Computed values

With r²SCAN, we obtain for Pt in Fm-3m (under uniaxial tension along [110], all other stress components relaxed) (remark: a lower, probably false magnetic state was set aside) an elastic modulus E in the small-strain limit of 138 GPa.

With r2SCAN + Landauer transport, we obtain for the B-decorated Σ9 (221)[1-10] symmetric tilt grain boundary in bcc Mo (solute in interstitial positions, 3.36 per nm² of boundary area) (remark: this method missed its lab check on pure metals' clean boundaries; the solute changed the boundary's structure; may not be converged) an excess specific resistance relative to the clean boundary of 0.201 fΩ m², an areal resistance of 1.09 fΩ m², an average electron reflection coefficient of 56.7 % and a G/A (Landauer) of 0.5183 ×10¹⁵ S/m².

With r2SCAN-D4//PBE0-D3(BJ), we obtain for the gas-phase reaction GeMe3(NHiPr) → GeMe3(NH2) + propene (remark: not checked against measurements) a ΔrH(298 K) of 65.8 kJ/mol.

With r2SCAN-D4//ωB97X-D3(BJ), we obtain for the gas-phase abstraction SiH(CH3)3 + OH → SiH(CH2)(CH3)2 + H2O a reaction enthalpy ΔHr (298 K) of -73.3 kJ/mol.

Calculations on H2O adsorbed on hydroxylated MgO(111), with 13.1 bridging OH per nm² (molecular adsorption, coverage 1.09 nm⁻²) with r2SCAN+rVV10 yield an E_def(surface) of 0.22 eV, an adsorbate preparation energy of 0.04 eV, an adsorbate-surface interaction energy relative to the deformed fragments of -0.77 eV, a nonlocal vdW term of the adsorption energy of -0.09 eV, a zero-point energy change upon adsorption (ΔZPE) of 0.08 eV and a harmonic wavenumber of the highest-frequency adsorbate mode of 3862 cm⁻¹.

With r2SCAN with semicore states, we obtain for an In atom (bonded to 6 O at 2.09 to 2.45 Å) in non-crystalline InGaZnO4 formed by cooling at 270 kelvin per picosecond (defect-free quenched configuration #1) (remark: such values missed their lab check, which had only other elements; a learned potential made the glass) a ¹¹⁵In quadrupole coupling C_Q (eQV_zz/h) of 208 MHz.

With ωB97X-D3(BJ), we obtain for gaseous SiF3(NiPr2) (name: (diisopropylamino)trifluorosilane) a charge on the Si atom from Hirshfeld population analysis (HPA) of 0.57 e, a Hirshfeld (stockholder) charge of each F atom of -0.19 e and a Hirshfeld charge on the diisopropylamido ligand of 0.00 e.

Calculations on TiCl4 adsorbed on fluorinated anatase TiO2(001), with 4.7 terminal F per nm² (molecular adsorption, coverage 0.78 nm⁻²) with RPBE-D3//r2SCAN+rVV10 (remark: not checked against measurements; the real surface's reconstruction is left out) yield an E_ads (negative for stable adsorption) of -0.71 eV.

With transition-state theory on HSE06-D3(BJ)//r2SCAN+rVV10 with a ωB97M-V cluster correction, we obtain for the reaction O-H* + SiH2(NHtBu)2 → O-SiH(NHtBu)2* + H2 (first ligand exchange) on amorphous SiO2 with 4.1 × 10¹⁴ OH groups/cm² (cell area 1.45 nm²) (remark: r2SCAN+rVV10 missed its lab check on barriers; one patch of a glass that a learned potential made) a base-10 logarithm of the forward reaction rate constant (s⁻¹) from the adsorbed complex at 100 °C of -11.7, a base-10 logarithm of the forward reaction rate constant (s⁻¹) from the adsorbed complex at 200 °C of -6.7, a base-10 logarithm of the forward reaction rate constant (s⁻¹) from the adsorbed complex at 300 °C of -3.4 and a base-10 logarithm of the forward reaction rate constant (s⁻¹) from the adsorbed complex at 400 °C of -1.1.

With scalar-relativistic r2SCAN, we obtain for an isolated neutral In–Ba atom pair (lowest state found, E(AB) − E(A) − E(B)) (remark: not checked against measurements) an interaction energy at a separation of 1.4 Å of 63.10 eV, an interaction energy at a separation of 1.5 Å of 44.37 eV, an interaction energy at a separation of 1.6 Å of 31.30 eV, an interaction energy at a separation of 1.8 Å of 15.51 eV, an interaction energy at a separation of 2 Å of 7.497 eV and an interaction energy at a separation of 2.2 Å of 3.385 eV.

Calculations on the (2 2 -1) facet of WSi2 (C11b structure, unreconstructed, vicinal to (110), third lowest-energy edge termination in PBEsol at midway chemical potentials, whose least coordinated atom is W with 5 neighbours, with 1 fewer Si atom per period than the crystal and its terraces would have) with r2SCAN+rVV10 on rescaled PBEsol geometries (remark: not checked against measurements) yield a surface formation energy (chemical potentials midway between the pure elements' limits) of 3.08 J m⁻².

With PBE0-D3(BJ)//ωB97X-D3(BJ), we obtain for the reactant complex of the gas-phase abstraction ScCl3 + SiH3 → ScCl2 + SiH3Cl (doublet) (remark: not checked against measurements) a relative enthalpy at 298 K (vs. separated reactants) of -52.9 kJ/mol.

Calculations on the etch step (*Si)2(*SiH)Si(OH) + H2O(g) + H2O(g) → (*Si)2Si(OH)2 + *SiH2 + H2O(g) (H2O breaking the Si-Si dimer bond, with a second H2O as the proton's relay) on mono-H-terminated Si(100)-(2×1) (one H bonded to each dimer atom) (1.18 nm² supercell) with transition-state theory on ωB97M-V//r2SCAN+rVV10 with a CCSD(T) cluster correction (remark: r2SCAN+rVV10 missed its lab check on barriers) yield a log10 of the surface reaction rate constant in s⁻¹ at 25 °C, from the adsorbed state of -11.9, a log10 of the surface reaction rate constant in s⁻¹ at 250 °C, from the adsorbed state of -2.0 and a log10 of the surface reaction rate constant in s⁻¹ at 600 °C, from the adsorbed state of 3.2.

Calculations on the gas-phase reaction Ru(CO)4(PEt3) → Ru(CO)3(PEt3) + CO with ωB97M(2)//PBE0-D3(BJ) (remark: this method missed its lab check) yield a bond dissociation energy at 298 K (as an enthalpy) of 150.0 kJ/mol.

With HSE, we obtain for one N atom replacing one O atom in amorphous In-Ga-Zn oxide (In:Ga:Zn atomic ratio 2:1:2) (O site, original bond lengths Ga–O 1.94 Å, Zn–O 1.98 and 1.99 Å, In–O 2.22 Å) (remark: a learned potential made the glass; not checked against measurements, and a related check on crystals missed; a single hole may be bound too weakly; one site in one model; includes a lasting rearrangement of the glass) an effective correlation energy U_eff of -0.42 eV.

Calculations on a Li-for-Hf substitution in baddeleyite-type HfO2 (direction-averaged, q = -3, n_def = 1e20 cm⁻³, carrier-phonon scattering not included) with HSE06 (partly with r2SCAN force constants) + T-matrix and Boltzmann transport (remark: the same calculation in r2SCAN missed its lab check on dopants that give free carriers; the defect's scattering is probably a little low; the host's anharmonic force constants fit less well than usual; rough, as an atom is too loosely held to be harmonic) yield a thermal conductivity (lattice part, 200 K) of 12.7 W/(m K), a thermal conductivity (lattice part, 400 K) of 7.41 W/(m K) and a thermal conductivity (lattice part, 600 K) of 5.40 W/(m K).

Calculations on an H interstitial near the Al2SiO5/GaN(0001) interface (5.1 Å into the GaN from interface 2, the N face, (000-1), of GaN against Al2SiO5, bonded to 1 Ga + 1 N at charge +1, bonded to 3 Ga at charge -1) with HSE (remark: one site in one model) yield a total spin moment in charge state -1 of 0.00 Bohr magnetons, a shortest bond length of the H atom, to Ga, charge state -1 of 1.778 angstrom and a partial charge of the hydrogen atom from intrinsic atomic orbitals, charge state -1 of -0.24 e.

With RPBE at r2SCAN's lattice, we obtain for a H–O defect pair (H_i–O_i) in beta-Si3N4 (q = +1, point group C1) a H···A distance (A = nearest acceptor faced by the defect H, here N) of 2.018 angstrom and an oxygen–hydrogen bond distance in the defect center of 0.989 angstrom.

With GGA-PBEsol, we obtain for wurtzite Al0.67Sc0.33N with 8.33% Mg and 8.33% Ti on the cation sublattice (fully relaxed Al24Sc16Ti4Mg4N48 supercell, one special quasi-random structure) (remark: the same calculation in r2SCAN+rVV10 missed its lab check) an ion-clamped dielectric constant perpendicular to c of 5.87 and a high-frequency relative permittivity ε∞ along c of 6.39.

With r²SCAN, we obtain for a Ga atom (bonded to 4 O; 3.04 Å from the defect) at an O vacancy holding two H (charge +2; as one H on metal and a hydroxyl; the missing O was bonded to 3 Ga; nearest metals Ga at 1.8 Å, Ga at 2.4 Å, Ga at 2.8 Å, Ga at 2.9 Å and Ga at 3.1 Å) in amorphous indium gallium zinc oxide with an atomic ratio of In:Ga:Zn = 1:4:1 (remark: not checked against measurements; a learned potential made the glass; without the cell's charged background, about 0.2 eV higher per unit of positive charge; with the core hole its sign may differ) a Ga 1s binding energy shift in the initial-state approximation, relative to the Ga mean in the pristine film of -0.25 eV and an initial-state chemical shift of the Ga 1s XPS binding energy from the same atom's defect-free value of 0.02 eV.

Calculations on the reaction CH2CO* + O* → CHCO* + OH* on the Ir(111) surface with rev-vdW-DF2 (remark: not checked against measurements) yield a reaction energy with each species adsorbed separately of 0.02 eV.

With rev-vdW-DF2//r2SCAN+rVV10, we obtain for the etch step CH3Cl(g) → CH3 (on 3 Ru) + Cl (on 3 Ru) (CH3Cl breaking its C-Cl bond) on Ru (0001) surface, no adsorbates (1.01 nm² supercell) (remark: not checked against measurements) an Ea from the adsorbed state of 0.64 eV, a transition-state energy relative to the separated reactants of 0.00 eV, a backward reaction barrier of 2.52 eV and an effective activation energy Ea,eff (largest uphill climb from any state to a later one) of 0.64 eV.

Calculations on one Br atom filling a single Si vacancy 0.4 Å beneath the Sc-terminated (010) facet of ScSi (axes c < a < b, Br relaxes off the site) with BEEF-vdW on rescaled rev-vdW-DF2 geometries (remark: the same calculation in rev-vdW-DF2 missed its lab check on pure metals) yield a formation energy of substitutional Br on the Si site relative to HBr(g) − 1/2 H2(g) and Si(s) of -1.36 eV and a seg. energy (ref. like site at depth 5.4 Å, negative favors this site) of -3.02 eV.

With PBE0-D3(BJ)/SMD//B3LYP-D4, we obtain for H3PO4 attack on cluster-modeled low-k organosilicate (Si(OSiH3)3-CH3) in water with Si-C bond rupture (extra explicit H2O: 3, etchant: 1 mol/L, pathway: direct, no adduct) (remark: this method missed its lab check; the change with temperature is unreliable) a log10 of the Eyring rate constant per bond (s⁻¹) at 80 °C and 1 M etchant of -16.6 and a log10 of the Eyring rate constant per bond (s⁻¹) at 160 °C and 1 M etchant of -13.3.

With rev-vdW-DF2, we obtain for a bilayer of H-MoSTe (S-Mo-Te from the bottom) on MoSe2 midway between AbA BcB and AbA CaC stacking (sites lettered from the bottom, anions in capitals, strained to a common lattice) (remark: not checked against measurements) an electrostatic potential step Δφ across the slab (vacuum above minus below) of 1361.4 mV.

With ωB97M(2) with measured sublimation enthalpies and rev-vdW-DF2's formation energy of the solid, we obtain for the reaction Ru(EtCp)2(g) + [Al(CH3)2Cl]2(g) → RuAl(s) + Al(CH3)Cl2(g) + 2.12 cyclo[C(CHCH3)CHCHCHCH](g) + 7/10 H2(g) + 2.16 CH4(g) (remark: the same calculation in ωB97M-V missed its lab check) a reaction enthalpy at 298 K of 2.68 eV.

Calculations on the gas-phase dissociation Mo(NMe2)2⁻ → Mo(NMe2)⁻ + NMe2 with ωB97M-V//ωB97X-D3(BJ) (remark: not checked against measurements) yield a D(0 K) of 3.05 eV.

Calculations on the formation of Si(OH)3(CH3) and SiH3(NH2) from Si(OH)2(CH3)(NHSiH3) and H2O in aqueous solution (purely implicit solvation in pure water, undissociated molecules at 1 M) with PBE0-D3(BJ)/SMD//B3LYP-D4 (remark: checked against only a few measurements) yield a free-energy change ΔG from reactants to products at 25 °C of -35.1 kJ/mol.

With r2SCAN with a full core hole, we obtain for an O atom (neighbours Ga at 1.85 Å (which has 4 O), Ga at 1.89 Å (4 O), Zn at 1.98 Å (4 O)) in amorphous indium gallium zinc oxide with an atomic ratio of In:Ga:Zn = 1:3:2 (quenched structure 1, no defects, broadening of 1 eV, energy axis shifted so the ZnO peak matches experiment) (remark: such values missed their lab check; a learned potential made the glass) an O K-edge XANES onset energy at σ = 0.25 Mb of 532.73 eV, an intensity-weighted mean energy of the O K-edge absorption (528–548 eV) of 538.50 eV, a X-ray absorption peak energy Ep (O K edge, 1st of 3 peaks) of 535.2 eV, an O K-edge XAS peak position (peak 2 of 3) of 539.9 eV and a hν at O K-edge XAS peak 3 of 3 of 544.2 eV.

Calculations on gaseous CrI (name: chromium monoiodide) with binary-encounter-Bethe (BEB) theory on Hartree-Fock orbitals with an ωB97M-V threshold (remark: not checked against measurements; its ionization threshold is unsure; Hartree-Fock's electronic state may differ from DFT's) yield a σ_max (total electron-impact ionization) of 9.64 Å² and an electron kinetic energy at the ionisation cross-section peak (E_peak) of 52 eV.

With PBEsol (partly with r2SCAN force constants) + T-matrix and Boltzmann transport, we obtain for Ti on Ga's site in wurtzite GaN in P63mc (charge +1, no free-carrier scattering, 1e20 defects/cm³) (remark: the same calculation in r2SCAN missed its lab check on dopants that give free carriers; the defect's scattering is probably a little low; from a small supercell, whose images affect the defect strongly) a defect contribution to the mean phonon scattering rate at 1 THz of 0.034 ns⁻¹, a defect contribution to the mean phonon scattering rate at 1.5 THz of 0.17 ns⁻¹, a defect contribution to the mean phonon scattering rate at 2 THz of 0.53 ns⁻¹, a defect contribution to the mean phonon scattering rate at 3 THz of 2.4 ns⁻¹, a defect contribution to the mean phonon scattering rate at 4 THz of 6.7 ns⁻¹ and a defect contribution to the mean phonon scattering rate at 6 THz of 28 ns⁻¹.

Calculations on an ordered monolayer of the carboxylic acid C13H26O2 (R-COOH → RCOO* + H*, R = dodecyl, H* on a surface anion) on bare monoclinic ZrO2(-111) substrate (grafting density 4.51 molecules/nm², 2 per simulation cell) with r2SCAN+rVV10 on rev-vdW-DF2 geometries (remark: not checked against measurements) yield a ΔE_rxn per molecule (vs uncoated surface + gas, negative if favourable) of -3.06 eV.